Computed values

Compound; Space group; Case; Functional; Remark; Work function [eV]
(100) GaSi2Y2 surface; Immm, no. 71; t_film = 4.0 Å; HISS; -; 3.3
(10-10) NiAs-type PdTe surface; -; t_film = 14.4 Å; DFT (r2SCAN); -; 4.9
L12 AgCu3; Pm-3m; (111) surface, 6.4 Å film; DFT (LDA); -; 5.1
(110) MoNb surface; Fd-3m, no. 227; t_film = 9.0 Å; DFT-PBEsol; -; 4.5
(110) ScZn2Zr surface; Fm-3m, no. 225; t_film = 9.3 Å; DFT-PBEsol; -; 4.0
(10-10) Cu3Mg2P surface; P6_3/mmc, no. 194; t_film = 8.6 Å; DFT-PBEsol; -; 3.8
Cr2MnO8Ta; -; (010)-cut slab, ≈10-Å-thick layer with the outermost O substituted by S, indices in the ordered crystal's lattice basis; DFT (r2SCAN); doubtful: the cells may differ in a second way, such as a distortion that only some of them made, so their differences needn't come from the stated change; 5.8
(110) Cl6Cs2MnTl surface; Fm-3m, no. 225; t_film = 11.2 Å; DFT-PBEsol; -; 5.1
(10-10) CoPdRh2Sc4 surface; R-3m, no. 166; t_film = 3.9 Å; hybrid DFT (HSE06); -; 3.0
La3Pd; -; (100)-cut slab, ~7 Å thick, outermost La replaced by Sm; DFT-PBEsol; -; 2.9
Zr2TaGe2; P4/mbm; (101) surface, 9.9 Å film; hybrid DFT (HSE06); -; 3.8
Ba2In3Bi2; -; (100) film, about 12 Å thick (on the ordered crystal's own axes); WC; -; 3.3
(11-20) NiPdSn2 surface; P-3m1, no. 164; t_film = 8.0 Å; HSE12s; -; 4.5
(110) Co5CuTi4 surface; P4/mmm, no. 123; t_film = 8.4 Å; hybrid DFT (HSE06); -; 4.4
(110) Cu2MgY surface; Fm-3m, no. 225; t_film = 4.6 Å; DFT-PBEsol; -; 3.2
AuPtTi; -; (001)-cut slab, ≈8-Å-thick layer with the outermost Au substituted by Cu, indices in the ordered crystal's lattice basis; hybrid DFT (HSE06); -; 4.8